We ran r²SCAN on As2BaInO8 (No. 12) and found that its d ln μ/d ln V of the magnetic moment μ is 0.08 and its incompressibility K is 42.1 GPa. We ran r²SCAN on Sc2Ni6B (Fm-3m) and found that its d ln μ/d ln V of the magnetic moment μ is 2.06 and its incompressibility K is 176 GPa. We ran r²SCAN on La2Fe2In (Immm) and found that its d ln μ/d ln V of the magnetic moment μ is 0.80 and its incompressibility K is 55.9 GPa. We ran r²SCAN on AsNi9Sb2 (No. 123) and found that its d ln μ/d ln V of the magnetic moment μ is 21.7 and its incompressibility K is 187 GPa.